{"formula": "amorphous Ta2O5 slab terminated with OH at an areal density of 4.7 nm⁻²", "case": "etch step *Ta + *OH + HI(g) → *Ta-I + H2O(g) (HI turning OH into H2O), at a site with one Ta that starts bonded to O at 1.86, O at 1.90, O at 1.93, O at 1.97, O at 2.16 and O at 2.17 Å, 1.27 nm² cell", "xc": "r2SCAN+rVV10", "remark": "one patch of a glass that a learned potential made; the surface is metastable, as it has a lower form", "bond length d_Ta–I in the product for the bond formed in the reaction [Å]": 2.81}